Q: What does DFT (r2SCAN) give for Cu<sub>2</sub>Mo<sub>4</sub>O<sub>13</sub> (space group P-1)?
A: The bulk modulus B<sub>0</sub> is 41 GPa.

Q: What does DFT (r2SCAN) give for Nb2Si2AsP (space group Pmma)?
A: The calculated density is 6.13 g/cm³, the energy relative to competing phases is 18 meV/atom, the atomisation energy per atom is 5.41 eV per atom and the DOS at the Fermi level is 0.20 per eV per atom.

Q: What does r2SCAN+U give for BeTi16V7O40 (space group P1)?
A: The shear elastic modulus is 84 GPa and the Young modulus is 218 GPa.

Task: estimate the DFT (r2SCAN) result for Nb<sub>2</sub>InB<sub>3</sub> (space group Cmcm).
Answer: net spin moment 0.00 μ_B/atom

Task: estimate the DFT (r2SCAN) result for Ta4Zn2C3 (space group P-3m1).
Answer: formation enthalpy -0.48 eV per atom

Q: What does r2SCAN+U give for MgNi<sub>4</sub>O<sub>5</sub> (space group P6<sub>3</sub>/mmc)?
A: The bulk modulus B<sub>0</sub> is 202 GPa.

Q: What does hybrid DFT (HSE06) give for TiSn<sub>2</sub>O<sub>6</sub> (space group P4<sub>2</sub>/mnm)?
A: The calculated minimum direct band gap is 3.58 eV, the calculated density is 6.15 g/cm³ and the energy relative to competing phases is 39 meV/atom.

Q: What does DFT (r2SCAN) give for the (10-11) surface plane of ZrGa<sub>2</sub> (space group P6<sub>3</sub>/mmc)?
A: The WF is 4.14 eV.

Task: estimate the DFT (r2SCAN) result for CaMgSi (space group Pnma).
Answer: formation enthalpy -0.50 eV per atom

Task: estimate the r2SCAN+U result for Li2PbW3O12 (space group P2/c).
Answer: formation enthalpy -2.08 eV per atom

Q: What does r2SCAN+U give for Sr<sub>6</sub>MgFe<sub>2</sub>WO<sub>14</sub> (space group P4/n)?
A: The calculated density is 5.74 g/cm³, the energy relative to competing phases is 22 meV/atom and the DOS at the Fermi level is 0.05 per eV per atom.

Q: What does r2SCAN+rVV10 give for Ag3AlSb2S6 (space group R-3)?
A: The formation enthalpy is -0.40 eV per atom.

Task: estimate the HSE06+D3 result for NiTi<sub>6</sub>S<sub>14</sub> (space group R-3).
Answer: cell volume per atom 19.4 Å³ per atom

Task: estimate the DFT (r2SCAN) result for the (0001) surface plane of Zr<sub>5</sub>Pd<sub>6</sub>Sn<sub>9</sub> (space group R3m).
Answer: surface energy per unit area 0.22 J m-2

Q: What does RPBE give for the (001) surface plane of TiPt<sub>5</sub>Si (space group I4/mmm)?
A: The CO adsorption energy using the revised PBE functional of Hammer, Hansen and Nørskov is -0.90 eV.

Q: What does DFT (r2SCAN) give for BaAgAuGeS<sub>4</sub> (space group C2)?
A: The net spin moment is 0.00 μ_B/atom.

Task: estimate the DFT (r2SCAN) result for Sc3Hf4N8 (space group R-3m).
Answer: cell volume per atom 12.2 Å³ per atom

Q: What does DFT (r2SCAN) give for the (01-15) surface plane of Mn<sub>2</sub>CoAs<sub>3</sub> (space group R-3m)?
A: The surface energy per unit area is 0.84 J m-2.

Task: estimate the DFT (PBEsol) result for the (010) surface plane of Ni<sub>3</sub>B<sub>4</sub> (space group Immm) (no spin).
Answer: WF 5.31 eV

Task: estimate the DFT (r2SCAN) result for LiAgCdGeS<sub>4</sub> (space group I-4).
Answer: net spin moment 0.00 μ_B/atom

Q: What does r2SCAN+U give for K<sub>2</sub>NiTeO<sub>6</sub> (space group P-3m1)?
A: The cell volume per atom is 15.2 Å³ per atom.

Task: estimate the DFT (r2SCAN) result for the (210) surface of Ca3AgO (space group Pm-3m).
Answer: WF 2.82 eV

Q: What does DFT (r2SCAN) give for Ba<sub>3</sub>(AsO<sub>4</sub>)<sub>2</sub> (space group R-3m) (temperature: 1300, phases: crystal)?
A: The V<sub>cryst</sub> (AIMD, 1300 K) is 17.05 Å³ per atom.

Q: What does DFT (r2SCAN) give for Co2SnGe (space group P21/c)?
A: The cell volume per atom is 14.8 Å³ per atom.